[rigid-ion Morse (force field)] ordered Mg0.6Zn0.4O (space group Immm, #71), at 4 GPa: V/N = 9.1 A^3/atom
[rVV10] RbGaTe2 (space group I4/mcm, #140): V/N = 34.7 A^3/atom
[DFT-LDA] Rb2AgRhH6 (space group P-3m1, #164): V/N = 15.1 A^3/atom
[revTPSS] Al6P3AsSb2 (space group P3m1, #156), +1% uniaxial strain along [0001]: V/N = 23.9 A^3/atom
[mBEEF] Mg2La2Sb2N (space group I4/mmm, #139): V/N = 23.8 A^3/atom
[HSE06 hybrid DFT] Ti4ZrMo3C4 (space group R3m, #160): V/N = 13.1 A^3/atom
[PET-OMAD-S (machine-learned potential)] GaAl3As2Sb2 (space group Cm, #8): V/N = 25.8 A^3/atom
[DFT-LDA] Ca2ZrTiN4 (space group P2/m, #10), at 4 GPa: V/N = 11.6 A^3/atom